First-principles data

When a dilute F atom occupying a S lattice site (F$_\text{S}$) in NbS [P-6m2, no. 187] is calculated with r²SCAN, the enthalpy of solution at saturation is 2.11 eV and the ΔV is -1.2 Å³ per solute atom. We ran r²SCAN on a dilute C atom occupying an O lattice site (C$_\text{O}$) in NbO [Pm-3m, no. 221] and found that its enthalpy of solution at saturation is 1.19 eV, its ΔV is 2.2 Å³ per solute atom and its binding energy E$_{b}$ of the most strongly bound adjacent solute–vacancy pair is -0.16 eV.